{"formula": "Ta(HF)(NH)F3(ads) → Ta(NH)F3(ads) + HF(ads) on ε-TaN(10-11) (N termination)", "xc": "rev-vdW-DF2", "remark": "a reactant or product has no intact minimum", "length of the breaking Ta-F bond in the transition state [angstrom]": 3.00, "magnitude of the imaginary vibrational wavenumber at the saddle point, slab kept rigid [cm^-1]": 93, "net atomic Bader charges summed over the adsorbate in the transition state [e]": -0.97, "zero-point vibrational energy correction to the forward reaction barrier [eV]": -0.04}
{"formula": "elementary step TaF5* + * → TaF4* + F* on Al3Ta(110) with Al termination", "xc": "rev-vdW-DF2", "length of the breaking Ta-F bond in the transition state [angstrom]": 2.45, "magnitude of the imaginary vibrational wavenumber at the saddle point, slab kept rigid [cm^-1]": 73, "net atomic Bader charges summed over the adsorbate in the transition state [e]": -2.33, "zero-point vibrational energy correction to the forward reaction barrier [eV]": -0.02}